Calculated properties

Compound	Space group	Functional	Result
ThSi2-type YSi2	I41/amd	GGA-PBEsol	resistivity anisotropy ρ_max/ρ_min 1.51; phonon-limited electrical resistivity at 300 K in the lowest-resistivity direction 19.67 μΩ-cm; 300 K nanowire resistivity for a square cross section 8 nm on a side 28.8 μΩ-cm; electron momentum relaxation time at 300 K (Drude model) 6.3 fs; PBEsol plasma energy 5.51 eV; phonon contribution to the electrical resistivity at 77 K (Ziman formula) 4.01 μΩ-cm
ScCuSn	P63mc	r²SCAN	formation energy per atom -0.6 eV atom⁻¹
AlTaO4	I41md	r²SCAN	magnetization M 0.0 μB/atom
Y2NbRu3	Cmmm, orthorhombic	r²SCAN	ρ_calc 8.70 g cm⁻³; decomposition energy (negative if stable) 0 meV per atom; cohesive energy per atom 5.95 eV atom⁻¹; DOS at EF 0.30 per eV per atom
NaSrP	Pnma, orthorhombic	r²SCAN	static dielectric constant used in the polaron calculation 15.7
BaAg2P2	I4/mmm, tetragonal	r²SCAN	theoretical bandgap energy 0.0 eV
K2LiPb6	P-3m1, trigonal	linear response in PBEsol	electron-phonon coupling constant 0.55
Lu(H2PO2)3	C2/m, monoclinic	r²SCAN	ω_max(Γ) without LO-TO splitting 2466 cm^-1
ZrCd2Pb	P4/mmm	linear response in PBEsol	electron-phonon coupling constant 0.39
orthorhombic zirconium ruthenium phosphide	-	r²SCAN	solar absorption efficiency of a flat surface 48 %; plasmonic FOM (−Re ε/Im ε) at 633 nm 0.00; reflectance (633 nm) 56 %; visible light transmission (VLT) at 10 nm film thickness 21 %; polarised reflectance contrast ΔR at 633 nm 8 points
ZnBe(SeCN)4	P-4, tetragonal	DD-RSH-CAM with spin-orbit coupling	theoretical bandgap energy 6.1 eV
Ti2SbP	P6_3/mmc, hexagonal	r²SCAN	ρ_calc 5.72 g cm⁻³; decomposition energy (negative if stable) -62 meV per atom; cohesive energy per atom 4.84 eV atom⁻¹; DOS at EF 0.35 per eV per atom
SiSbH	Cmc2_1, orthorhombic	a calculation of effective masses (r2SCAN on HSE06+D3's structure, without spin-orbit coupling)	smallest principal effective mass of holes 0.33 m₀; largest principal effective mass of holes 0.48 m₀; splitting between the top two valence bands at the VBM 0.24 eV; smallest splitting between the lowest and next conduction bands near the conduction band minimum 1.36 eV; minimum splitting between the top two valence bands near the VBM 0.00 eV
SrGa2O4 (strontium gallate)	Pnma, orthorhombic	r²SCAN	electron effective mass 0.31 m₀
ScNb5Ga2Si2	Amm2, orthorhombic	PBEsol, at 300 K with vibrations	vibrationally corrected PBEsol equilibrium volume at 300 K 16.44 Å³ per atom
Ca2RhPdH6	Fm-3m, cubic	r²SCAN	formation energy per atom -0.6 eV atom⁻¹